B3LYP-D4/C-PCM with 12 explicit outer waters predicts that the aqueous [Pd(C₂H₈N₂)(OH)(H₂O)]⁺ ion (square planar, singlet, ligand bound by 2 amine N; ligand, in any protonation state: ethylenediamine) has an avg. d(Pd–N_amine) of 2.038 Å, an average Pd–O distance to the hydroxo ligands of 2.041 Å, a mean Pd–O(H2O) bond length of 2.102 Å, a H-bond count with outer waters (solute as donor) of 5 and a number of hydrogen bonds accepted from outer-sphere water molecules of 3.